Calculated properties

Calculations on monoclinic Cs2Ta2Te3S3 (No. 5) with r2SCAN+rVV10 yield a bulk modulus K of 21 GPa. With r2SCAN (on a learned potential's structures, which DFT didn't relax again where its forces were small, with any size correction from that potential's own relaxations), we obtain for orthorhombic BeGe2O5 (No. 58) (ion: Cu, by: interstitial, directions: 1) a migration energy Em of Cu_i along the easiest route of 3.23 eV. With r2SCAN, we obtain for triclinic Ca5CdWO6F6 (No. 1) an E_form of -3.35 eV atom⁻¹. With r2SCAN, we obtain for the (001) facet of tetragonal Ti4Au4N3 (No. 123) a surface energy per unit area of 0.53 J/m2. Calculations on rhombohedral Sr2IrBe (No. 160) with r2SCAN+rVV10 yield an E_form of -0.28 eV atom⁻¹. With HSE06, we obtain for orthorhombic ScCrTa2O8 (No. 44) a calculated Eg^dir of 3.92 eV, a density of 7.17 g/cc and an energy relative to competing phases of 23 meV atom⁻¹. Calculations on the (10-1) facet of monoclinic Bi3Se3S (No. 11) with RPBE (remark: relaxed again to an a axis 14% longer than its try's) yield an adsorption energy of atomic oxygen at the GGA-RPBE level of 0.56 eV, a DFT-RPBE CO adsorption energy of -0.03 eV and a RPBE adsorption energy difference ΔE_O − ΔE_CO of 0.59 eV. With r2SCANh, we obtain for TlCaSn2(SO4)6 (R3) a magnetic moment per atom of 0.00 μB/atom. With r2SCAN+rVV10, we obtain for cubic TiSi2(BH4)4F8 (No. 216) an E_form of -1.17 eV atom⁻¹. Calculations on monoclinic NiS2O7 (No. 14) with r2SCAN+U yield a density of 2.74 g/cc and an energy relative to competing phases of 12 meV atom⁻¹. Calculations on Dy4Be3Al3As9 (P-3m1) with r2SCAN yield an atomic volume of 21.9 Å^3/atom. With r2SCAN, we obtain for orthorhombic TiVGaC (No. 62) an atomic volume of 12.6 Å^3/atom. With r2SCAN+rVV10, we obtain for orthorhombic LiGeO2F (No. 62) an E_form of -2.38 eV atom⁻¹. With r2SCAN, we obtain for the point defect O_i in cubic Ti5Ru8Ge3 (No. 221) a single-atom oxygen binding energy in the host of 0.84 eV, a relaxation volume of one O interstitial of 9.8 Å3 and an O-induced change in net cell magnetic moment (one atom added) of 0.00 μ_B. With r2SCAN+U, we obtain for Ba3PtV4(PO4)8 (P1) (remark: the magnetic order is undecided) a magnetic moment per atom of 0.08 μB/atom. Calculations on trigonal TlBaMg2VO4(PO4)2 (No. 147) with r2SCAN+rVV10 yield a magnetic moment per atom of 0.00 μB/atom.